formula & theory & remark & result \\
\hline
Fm-3m Ag(100) on Pa-3 RuS2(100) & r2SCAN+rVV10 with HSE06 band edges & this method failed a lab check: a barrier's change between two metals on one substrate & barrier height Φ_Bn 0.246 eV; barrier height Φ_Bp 1.50 eV \\
cubic Ni₃Ge (100)/tetragonal Sr₃SiO₅ (100) & r2SCAN+rVV10 with HSE06 band edges & this method failed a lab check: a barrier's change between two metals on one substrate & barrier height Φ_Bn 3.30 eV; barrier height Φ_Bp 2.31 eV \\
cubic HfN (100)/c-BN (100) interface & r2SCAN+rVV10 & - & minimum atom–atom distance between film and substrate 2.04 Å; interface dipole potential step ΔV -4.32 eV \\
hexagonal YCu₅ (112̄1)/monoclinic Al₂O₃ (100) & r2SCAN+rVV10 with HSE06 band edges & this method failed a lab check: a barrier's change between two metals on one substrate & barrier height Φ_Bn 2.00 eV; barrier height Φ_Bp 4.64 eV \\
P3121 GeO2(10-11) on P-3m1 BaMg2Sb2(0001), fit 2 & r2SCAN+rVV10 with HSE06 band edges & - & VBO (film − the substrate) -4.01 eV; CBO (film − the substrate) 0.259 eV \\
tetragonal ZrAl₃ (001)/cubic FeSi (100) interface & r2SCAN+rVV10 & this method failed a lab check: work of separation & separation work 3.56 J m-2 \\
monoclinic SrNb₂O₆ (010)/cubic C (110) interface & r2SCAN+rVV10 with HSE06 band edges & - & VBO (film − the substrate) -1.96 eV; CBO (film − the substrate) -2.76 eV \\
Sc₃Si₅ in contact with In₂AsP (110) & r2SCAN with HSE06 band edges & this method failed a lab check: a barrier's change between two contacts on one III–V crystal; this method failed a lab check: a barrier's change between two nitrides or other such compounds on Si or Ge & barrier height Φ_Bn -0.154 eV; barrier height Φ_Bp 0.905 eV \\
fcc Au (110)/cubic Y₃Al₅O₁₂ (110) interface & r2SCAN+rVV10 & - & minimum atom–atom distance between film and substrate 2.09 Å \\
cubic YH₂ (111)/orthorhombic ZnSiN₂ (100) interface & r2SCAN+rVV10 & this method failed a lab check: work of separation & separation work 1.90 J m-2 \\
orthorhombic K₂PtS₂ (001)/monoclinic TaON (100) interface & r2SCAN+rVV10 with HSE06 band edges & - & VBO (film − the substrate) 2.14 eV; CBO (film − the substrate) 1.46 eV \\
orthorhombic YSi (111)/orthorhombic Nb₃B₄ (001) interface & r2SCAN+rVV10 & - & separation work 3.18 J m-2; minimum atom–atom distance between film and substrate 2.45 Å; Φ(film) − Φ(substrate) -0.381 eV \\
GaN–AlGaN (Al fraction 0.5625) heterointerface (substrate: Al₀.₅₆₂₅Ga₀.₄₃₇₅N(101̄0)) & HSE06 + SOC & this method failed a lab check: barrier for holes & VBO (first layer − the second layer) 0.505 eV \\
fcc Al (110)/hexagonal InGaO₃ (112̄0) interface & r2SCAN+rVV10 & - & minimum atom–atom distance between film and substrate 1.78 Å; interface dipole potential step ΔV 0.559 eV \\
tetragonal SrHBr (001)/orthorhombic Rb₂S₅ (001) interface & r2SCAN+rVV10 with HSE06 band edges & - & VBO (film − the substrate) -1.26 eV; CBO (film − the substrate) 0.755 eV \\
cubic TiN (100)/trigonal BaMg₂Bi₂ (0001) interface & r2SCAN+rVV10 & - & minimum atom–atom distance between film and substrate 2.18 Å; interface dipole potential step ΔV -0.473 eV \\